{"formula": "In₂Ga₂S₂TeSe", "sg": "No. 6", "xc": "N12-SX", "remark": "doubtful: it includes the strain energy of another functional's geometry", "ΔH_mix relative to InGaSSe (Pmn21) and InGaSTe (Pmn21) [meV atom⁻¹]": 6.857}
{"formula": "Cu2STe", "sg": "P-4m2", "xc": "DFT-PBEsol", "electronic DOS in a window of about ±0.2 eV centered on the Fermi energy [states/eV per atom]": 0.585, "average Fermi velocity [10⁵ m/s]": 4.937}
{"formula": "CuHg2InTe4", "sg": "Cm", "case": "+2.4% biaxial strain in the (010) plane", "xc": "vdW-DF", "volume [Å3/atom]": 37.5}
{"formula": "Hf₃Mn₂In", "sg": "No. 65", "xc": "AM05", "volume [Å3/atom]": 17.1}
{"formula": "YCd₂SbO₆", "sg": "No. 146", "xc": "AM05", "remark": "doubtful: it includes the strain energy of another functional's geometry", "ΔH_f [eV per atom]": -1.81}
{"formula": "SrAg₆F₈", "sg": "No. 148", "xc": "r2SCAN+D3(BJ)", "calculated min. direct gap [eV]": 1.256}
{"formula": "SrCdSn2O6", "sg": "R3", "xc": "MACE-MPA-0 (machine-learned potential)", "lowest ω_opt(Γ) (< 0 if imaginary) [cm⁻¹]": 86.77}
{"formula": "Ga5Al3As8", "sg": "P3m1", "xc": "DFT-PBEsol", "remark": "without LO-TO splitting", "maximum zone-center phonon frequency (no LO-TO splitting) [cm⁻¹]": 377}